First-principles data

Cd2 S1 Se1 (P$\bar{4}$m2, no. 115), P substitutional on Se (PSe), on 1 of 8 sublattice sites
functional: EV93
remark: doubtful
net spin magnetic moment per cell: 0.342 Bohr magnetons
maximum spin magnetic moment on a single atom: 0.082 Bohr magnetons

wurtzite ZnS (P6$_{3}$mc, no. 186), Ta substitutional on Zn (TaZn), on 1 of 18 sublattice sites
functional: AM05
remark: doubtful: the moment doesn't fit the electron count, so bands are partly filled on this k-mesh
net spin magnetic moment per cell: 2.751 Bohr magnetons
maximum spin magnetic moment on a single atom: 1.451 Bohr magnetons

Mg1 Rb1 Sb1 (P4/nmm, no. 129), neutral vacant Sb site (VSb), 48 atoms/cell
functional: r2SCAN
net spin magnetic moment per cell: 1 Bohr magnetons
maximum spin magnetic moment on a single atom: 0.056 Bohr magnetons

O2 Si1 (P$\bar{1}$, no. 2), Mg substitutional on Si (MgSi) (site 2 of 2), on 1 of 12 sublattice sites
functional: PBEsol
net spin magnetic moment per cell: 2 Bohr magnetons
maximum spin magnetic moment on a single atom: 0.423 Bohr magnetons